DFT results

1. zinc-blende boron nitride, nitrogen self-interstitial, charge 0, spin 1/2, about D2 symmetry, nucleus: B with 4 N at 1.53 to 1.57 Å, 3.58 Å from the atom with the most spin, mean of 4 alike: HSE06 hybrid DFT (remark: in a test radical the isotropic part was over 25% off the all-electron value) smallest-magnitude principal value of the ¹¹B hyperfine tensor 5.44 MHz, intermediate-magnitude principal value of the ¹¹B hyperfine tensor 5.47 MHz, largest-magnitude principal value of the ¹¹B hyperfine tensor 8.84 MHz, core-polarization contribution to the ¹¹B isotropic hyperfine coupling constant -0.69 MHz